Computed values

1. Mo5 Si3 [C2/c], substitutional Ga impurity at the Si site (GaSi) (next to 8 Mo and 2 Si), 1 in 12: HSE06 hybrid DFT near-Fermi-level density of states (DOS, window half-width ≈ 0.4 eV) 0.453 states/eV per atom
2. Al1 Au1 Ga1 Mn1 Rh2 Ti2 [I2_12_12_1]: r²SCAN+rVV10 cell volume per atom 14.0 Å³ per atom
3. Nb1 Ni2 [Fd-3m], substitutional Hf impurity at the Nb site (HfNb), 1 in 8: WC near-Fermi-level density of states (DOS, window half-width ≈ 0.4 eV) 1.349 states/eV per atom, spin polarization near the Fermi level 0.55 %, max. atomic spin moment ms 0.142 Bohr magnetons
4. Y2C2Se [P-1], Zr substituting for Y, 1 in 12: DFT (PBEsol) unit-cell parameter a 3.924 angstrom, b 6.696 angstrom, cell length c 7.053 angstrom, average distance from the dopant site to its nearest neighbor 2.116 angstrom, relative variation of the volume per atom -1.591 %
5. Ti2SbTe2 [R-3m], sheet, 3 layers: HSEsol near-Fermi-level density of states (DOS, window half-width ≈ 0.2 eV) 0.431 states/eV per atom
6. W7Mo5 [Cmmm], Re substituting for W (site 2 of 3), 1 in 14: PET-OMAD-S (machine-learned potential) ΔE_sub 0.07 eV
7. Al2 In5 Sb7 [Cm], substitutional Sn impurity at the In site (SnIn) (site 1 of 5), 1 in 15: r2SCAN meta-GGA (remark: doubtful) ΔE_sub 1.01 eV
8. RhAuIn4, (101) film, about 7 Å thick ({111} on the underlying cubic axes), with Tl for the outermost In: r2SCAN meta-GGA (remark: doubtful) near-Fermi-level density of states (DOS, window half-width ≈ 0.2 eV) 0.514 states/eV per atom
9. Mg4 N8 Nb3 Zr1 [R-3m], neutral vacancy on the N sublattice (VN) (next to 3 Mg, 2 Nb and 1 Zr), 32-atom cell: r²SCAN+SOC near-Fermi-level density of states (DOS, window half-width ≈ 0.4 eV) 0.282 states/eV per atom
10. V4SeS3 [Pm]: PET-OMat-S (machine-learned potential) E_f -0.80 eV atom⁻¹
11. Al1 Hf2 Zr3 [Amm2]: r2SCAN meta-GGA cell volume per atom 21.7 Å³ per atom
12. Al4 Co1 Ir5 [P4/mmm], (110) slab, 8.4 Å film: HISS (remark: doubtful: it includes the strain energy of another functional's geometry) E_surf 2.76 J m-2